Formula	Method	Result
C in a void of the film (site 2, with no as neighbours) at a contact of amorphous Ti0.33Si0.67 on Si, sample 4	r2SCAN (VASP, relaxed)	segregation energy from the bulk -0.144 eV; shift of the electron barrier -0.0533 eV; volume added by the dopant -9.44 Å³
Se_Si on the film side of the a-Ti0.50(Si,Ge)0.50/Si0.5Ge0.5 contact (wide sample 1, site 4, neighbors: 4 Ti + 1 Ge + 1 Si)	r2SCAN (VASP, relaxed)	segregation energy from the bulk -2.72 eV; shift of the electron barrier -0.0279 eV; volume added by the dopant 7.31 Å³
a-Ti0.62Si0.38/Si contact sample #1 with Si-site S in the film (site #7, neighbors 7 × Ti, 2 × Si)	PET-MAD (a learned potential, unrelaxed)	segregation energy from the bulk -1.01 eV
S substituting for Ge in the amorphous layer at the Ti0.50(Si,Ge)0.50/Si0.5Ge0.5 interface (site 1, coordinated by 3 Ti, 1 Ge and 3 Si, sample 21)	r2SCAN (VASP, relaxed)	segregation energy from the bulk -2.45 eV; shift of the electron barrier 0.106 eV; volume added by the dopant 8.04 Å³
substitutional Se on Ge site 3 (1 Ti and 4 Ge neighbors) in layer 2 of the a-Ti0.50Ge0.50/Ge interface (sample 1)	HSE06+SOC	segregation energy from the bulk -1.97 eV; shift of the electron barrier -0.336 eV
In for Si in plane 1 (site 2, with 1 Ti, 2 Ge and 2 Si as neighbours) at a contact of amorphous Ti0.33(Si,Ge)0.67 on Si0.5Ge0.5, sample 2	HSE06 (VASP, unrelaxed)	segregation energy from the bulk -0.506 eV; shift of the electron barrier 0.265 eV
In for Si in plane 3 (site 4, with 1 Ti and 4 Si as neighbours) at a contact of amorphous Ti0.50Si0.50 on Si, sample 9	PET-MAD (a learned potential, unrelaxed)	segregation energy from the bulk -0.815 eV
P for Ge in plane 3 (site 4, with 2 Ge and 2 Si as neighbours) at a contact of amorphous Ti0.50(Si,Ge)0.50 on Si0.5Ge0.5, sample 1	r2SCAN (VASP, relaxed, k points: 4)	segregation energy from the bulk -0.282 eV; shift of the electron barrier -0.432 eV; volume added by the dopant -2.18 Å³
B dopant occupying Si site 1 in layer 3 of an amorphous Ti0.33(Si,Ge)0.67 contact to Si0.5Ge0.5 (1 Ge and 3 Si nearest neighbors, sample 3)	r2SCAN (VASP, relaxed)	segregation energy from the bulk -0.109 eV; shift of the electron barrier 0.773 eV; volume added by the dopant -10.0 Å³
Ga for Si in plane 2 (site 3, with 4 Si as neighbours) at a contact of amorphous Ti0.50Si0.50 on Si, sample 22	HSE06+SOC	segregation energy from the bulk -0.724 eV; shift of the electron barrier 0.403 eV
sample 3 of the contact of amorphous Ti0.50(Si,Ge)0.50 on Si0.5Ge0.5 with Ge replaced by Al at plane 4, site 3 (3 Ge and 1 Si neighbours)	PET-MAD (a learned potential, unrelaxed)	segregation energy from the bulk 0.153 eV
a-Ti0.50Si0.50/Si (contact sample 17, dopant: Al_Si, plane 3, site 4, NN: 4 Si)	r2SCAN (VASP, relaxed)	segregation energy from the bulk -1.28 eV; shift of the electron barrier 0.400 eV; volume added by the dopant -1.56 Å³
As substituting for Ge in the amorphous layer at the Ti0.33(Si,Ge)0.67/Si0.5Ge0.5 interface (site 5, coordinated by 5 Ti, 1 Ge and 1 Si, sample 2)	PET-MAD (a learned potential, unrelaxed)	segregation energy from the bulk -0.584 eV
Ge-site Sb impurity in an a-Ti0.33(Si,Ge)0.67 film contacting Si0.5Ge0.5 (site 7 of sample 1, coordination shell of 4 Ti and 2 Ge)	PET-MAD (a learned potential, unrelaxed)	segregation energy from the bulk -1.21 eV
phosphorus impurity in a cavity of the amorphous Ti0.50Si0.50 overlayer at its contact with the silicon substrate (site 2, neighbouring 1 Ti and 4 Si, sample 1)	HSE06+SOC	segregation energy from the bulk -0.768 eV; shift of the electron barrier 0.106 eV
a-Ti0.50Si0.50/Si (contact sample 17, dopant: As_Si, plane 3, site 4, NN: 4 Si)	HSE06+SOC	segregation energy from the bulk -0.433 eV; shift of the electron barrier -0.260 eV
substitutional Ga on Si site 1 (2 Pt and 2 Si neighbors) in layer 1 of the a-Pt0.50Si0.50/Si interface (sample 2)	r2SCAN (VASP, relaxed)	segregation energy from the bulk -0.742 eV; shift of the electron barrier 0.043 eV; volume added by the dopant -0.866 Å³
substitutional Se on Si site 2 (2 Ti and 2 Si neighbors) in layer 1 of the a-Ti0.50Si0.50/Si interface (sample 10)	r2SCAN (VASP, relaxed)	segregation energy from the bulk -2.13 eV; shift of the electron barrier -0.189 eV; volume added by the dopant 0.0353 Å³
a-Ti0.50Ge0.50/Ge contact sample #1 with Ge-site B in the film (site #9, neighbors 5 × Ti, 2 × Ge)	PET-MAD (a learned potential, unrelaxed)	segregation energy from the bulk 0.306 eV
a-Ti0.50Si0.50/Si contact sample #23 with Si-site Sb in the film (site #5, neighbors 6 × Ti, 2 × Si)	r2SCAN (VASP, relaxed)	segregation energy from the bulk -0.283 eV; shift of the electron barrier 0.0281 eV; volume added by the dopant 5.15 Å³
Ga for Si in plane 1 (site 2, with 1 Ti, 1 Ge and 3 Si as neighbours) at a contact of amorphous Ti0.50(Si,Ge)0.50 on Si0.5Ge0.5, wide sample 9	r2SCAN (VASP, relaxed, datasets: semicore)	segregation energy from the bulk -0.49 eV; shift of the electron barrier 0.0429 eV; volume added by the dopant 0.695 Å³
substitutional B on Si site 1 (1 Ti and 4 Si neighbors) in layer 2 of the a-Ti0.50Si0.50/Si interface (sample 11)	r2SCAN (our DFT code, on VASP's structure)	segregation energy from the bulk -0.424 eV; shift of the electron barrier 0.0594 eV
a-Ti0.50Si0.50/Si contact sample #3 with Si-site Sn in the film (site #4, neighbors 7 × Ti, 3 × Si)	r2SCAN (VASP, relaxed)	segregation energy from the bulk 1.19 eV; shift of the electron barrier 0.0167 eV; volume added by the dopant 8.83 Å³
a-Ni0.50Si0.50/Si (contact sample 3, dopant: Sb_Si, plane 3, site 1, NN: 4 Si)	HSE06+SOC	segregation energy from the bulk -0.724 eV; shift of the electron barrier -0.945 eV